Simulation summary

crystal & space group & case & functional & work function [eV] \\
\hline
Ir$_2$Ni & - & (001) surface slab, about 12 Å thick ({110} on the underlying cubic axes) & DFT (LDA) & 5.04 \\
WCr & Pm-3m & (110) surface, 10.6 Å film & HSE12 & 5.06 \\
pentacopper silicide(10-10) slab & P-62m & 11.4 Å film & hybrid DFT (HSE06) & 4.33 \\
ScPd7Ge2 & - & (100) film, about 8 Å thick (on the ordered crystal's own axes), with Pt for the outermost Pd & DFT (PBEsol) & 4.99 \\
ordered Na$_{0.5}$Li$_{0.5}$NbSe$_2$(10-10) slab & P-3m1 & 12.1 Å film & SOGGA & 4.28 \\
ZrAg$_4$(110) slab & I4/m & 13.9 Å film & DFT (LDA) & 4.51 \\
Y6Al2C & Fm-3m & (111) surface, 16.6 Å film & HISS & 3.71 \\
CaMg$_5$La$_4$(101) slab & P4/mmm & 15.4 Å film & DFT (r2SCAN) & 2.95 \\
ordered Sr$_{0.5}$Ca$_{0.5}$AuZn(11-20) slab & P-3m1 & 9.0 Å film & hybrid DFT (HSE06) & 3.13 \\
YIrGa(001) slab & Pnma & 3.8 Å film & DFT (PBEsol) & 2.80 \\
CoSe2 & - & (100) film, about 9 Å thick, with S for the outermost Se & DFT (LDA) & 5.23 \\
Co$_3$Al(110) slab & Fm-3m & 7.9 Å film & DFT (PBEsol) & 4.96 \\
BaGeAs(11-20) slab & P-6m2 & 18.3 Å film & r2SCAN+SOC & 3.24 \\
Hf$_2$WIrO$_8$(010) slab & Cmm2 & 10.2 Å film & DFT (r2SCAN) & 4.56 \\
ordered Mg$_{0.8}$Zn$_{0.2}$Ag & - & (110) surface slab, about 9 Å thick & MVS & 4.14 \\
TmTl & - & (110) film, about 11 Å thick, with Zn for the outermost Tl & DFT (PBEsol) & 3.27 \\